First-principles data

With HSE06, we obtain for the neutral Li interstitial in ordered Ga0.875Al0.125P (space group Cm) (32-site supercell) a computed largest spacing between adjacent energy levels near the Fermi level of 1.149 eV and a computed gap between the highest occupied and lowest unoccupied levels of 0.000 eV.
Calculations on Ge replacing Si in chalcopyrite zinc silicon diarsenide (1 of 8 replaced) with r2SCAN yield a computed largest spacing between adjacent energy levels near the Fermi level of 1.279 eV and a computed gap between the highest occupied and lowest unoccupied levels of 1.279 eV. As measured, undoped ZnSiAs2 (chalcopyrite, I-42d) has a band gap of 1.74 eV (298 K, pseudodirect).
Calculations on a neutral Bi vacancy in BiSc2LiO6 (space group R3) (40-site supercell) with HSE12 yield a computed largest spacing between adjacent energy levels near the Fermi level of 1.846 eV, a computed gap between the highest occupied and lowest unoccupied levels of 1.846 eV, a total spin magnetic moment of the cell of 5 μ_B and a largest local spin magnetic moment μ_spin of 0.825 μ_B.
Calculations on Ga substituting for Ge (site 3 of 12) in Ge3Si (space group Pm) (1 in 24) with r2SCAN yield a computed largest spacing between adjacent energy levels near the Fermi level of 0.343 eV and a computed gap between the highest occupied and lowest unoccupied levels of 0.000 eV.
Calculations on strontium oxyorthosilicate (Sr3SiO5) (space group P4/ncc) with MS-PBEl yield a computed largest spacing between adjacent energy levels near the Fermi level of 4.521 eV and a computed gap between the highest occupied and lowest unoccupied levels of 4.521 eV.
With HLE17, we obtain for As substituting for S (site 1 of 3) in Zn6S3SeTe2 (space group P1) (1 in 6) a computed largest spacing between adjacent energy levels near the Fermi level of 1.784 eV and a computed gap between the highest occupied and lowest unoccupied levels of 0.000 eV.
With LDA, we obtain for S replacing O (next to 2 Cr, 1 Sc and 1 Zn) in CrZnScO4 (space group Imma) (1 of 16 replaced) a computed largest spacing between adjacent energy levels near the Fermi level of 1.079 eV and a computed gap between the highest occupied and lowest unoccupied levels of 1.079 eV.
With sX-LDA, we obtain for a neutral Y-on-Na antisite (site 2 of 2) in KNa2YCl6 (space group R3) (30-atom cell) a computed largest spacing between adjacent energy levels near the Fermi level of 5.404 eV and a computed gap between the highest occupied and lowest unoccupied levels of 0.365 eV.
With HSE06, we obtain for neutral S on the Se site (site 2 of 3) in Zn4Cd3S4Se3 (space group R3m) (42-site supercell) a computed largest spacing between adjacent energy levels near the Fermi level of 2.005 eV and a computed gap between the highest occupied and lowest unoccupied levels of 2.005 eV.
Calculations on orthorhombic calcium hafnium oxide with AM05 yield a computed largest spacing between adjacent energy levels near the Fermi level of 4.416 eV and a computed gap between the highest occupied and lowest unoccupied levels of 4.416 eV.
With LDA (VWN), we obtain for a neutral S vacancy (site 3 of 3) in ordered Hg0.5Zn0.5S0.75Se0.25 (space group Pm) (32-site supercell) a computed largest spacing between adjacent energy levels near the Fermi level of 1.059 eV and a computed gap between the highest occupied and lowest unoccupied levels of 1.059 eV.
With r²SCANh, we obtain for the neutral O interstitial in MgCs2H4 (space group I4/mmm) (63-site supercell) a computed largest spacing between adjacent energy levels near the Fermi level of 4.154 eV and a computed gap between the highest occupied and lowest unoccupied levels of 4.154 eV.